DFT results

crystal & symmetry & functional & result \\
\hline
CaRh3P2 & C2/m & r²SCAN & mean imaginary part of the interband dielectric function from 800 to 2500 nm 33 \\
Y$_4$Sn$_2$N & I4/mmm & r²SCAN & interband part of Im ε(ω) at a photon energy of 0.5 eV 33; interband part of Im ε(ω) at a photon energy of 0.75 eV 17; interband part of Im ε(ω) at a photon energy of 1 eV 14; interband part of Im ε(ω) at a photon energy of 1.25 eV 12; interband part of Im ε(ω) at a photon energy of 1.5 eV 12; interband part of Im ε(ω) at a photon energy of 2 eV 17 \\